Within DFT-LDA, Pd₂Pt₂GeSi in Cm (remark: doubtful: it includes the strain energy of another functional's geometry) is found to have a ΔHf of -0.57 eV per atom.
Hg2Cd2SeTe3 in Pmmm was studied in r2SCAN meta-GGA, where its ΔHf equals -0.24 eV per atom.
Within LAK, TiPdTe2S2 in P2/m (remark: doubtful: it includes the strain energy of another functional's geometry) is found to have a ΔHf of -0.57 eV per atom.
Within WC, sodium iron trifluoride in Cmcm (remark: doubtful: it includes the strain energy of another functional's geometry) is found to have a ΔHf of -2.18 eV per atom.
Within LAK, GeCSi6 in Cm (remark: doubtful: it includes the strain energy of another functional's geometry) is found to have a ΔHf of 0.21 eV per atom.
PbSi₄C₅ in I4̄ was studied in DFT (PBE) (remark: doubtful: it includes the strain energy of another functional's geometry), where its ΔHf equals 0.14 eV per atom.
Within r2SCAN meta-GGA, ordered Sn₀.₅Si₂.₅N₄ in Pm (remark: doubtful) is found to have a ΔHf of -0.98 eV per atom.
Within DFT (PBEsol), AgMgAuSn in F-43m is found to have a ΔHf of -0.23 eV per atom.
TaHfC₂ in P4/mmm was studied in DFT (PBE), where its ΔHf equals -0.83 eV per atom.
ordered Sn₂.₅Ge₁.₅C in Cm was studied in PET-MAD-S 1.6 (machine-learned potential), where its ΔHf equals 0.56 eV per atom.
ZnZrP in P6̄2m was studied in PW91 (remark: doubtful: it includes the strain energy of another functional's geometry), where its ΔHf equals -0.62 eV per atom.
Within PET-MAD-S 1.6+D3(BJ) (machine-learned potential), copper aluminum ditelluride in P3m1 is found to have a ΔHf of -0.32 eV per atom.
NbBiLi₂O₆ in Fm3̄m was studied in revTPSS, where its ΔHf equals -1.57 eV per atom.
Ti₂NbZrSi₄ in Pmmm was studied in DFT (PBE), where its ΔHf equals -0.49 eV per atom.
TiTa₃Si₄ in Pm3̄m was studied in DFT (PBE), where its ΔHf equals -0.16 eV per atom.
TiBaSb₂ in I4/mmm was studied in SevenNet-l3i5 (machine-learned potential), where its ΔHf equals -0.69 eV per atom.